{"formula": "Cu6NiZn12", "sg": "#148", "xc": "r2SCAN", "product of resistivity and electron mean free path along the least favourable axis [×10⁻¹⁶ Ω m²]": 12.3}
{"formula": "Au2CaGaGe", "sg": "#129", "xc": "r2SCAN", "electric field gradient Vzz at Ca [×10²¹ V/m²]": 0.84, "Ca-site field-gradient asymmetry parameter": 0.00, "magnitude of the Ca quadrupole coupling constant [MHz]": 0.826, "highest Ca NQR frequency [MHz]": 0.177, "electric field gradient Vzz at Ga [×10²¹ V/m²]": -1.93, "Ga-site field-gradient asymmetry parameter": 0.00}
{"formula": "CoLa3Ni", "sg": "#12", "xc": "r2SCAN", "ρ_calc [g/cm3]": 6.93}
{"formula": "GaO9P3", "sg": "#9", "xc": "r2SCAN + SOC", "magnitude of the valence-band spin splitting [meV]": 0.00, "spin splitting of the conduction band [meV]": 0.00}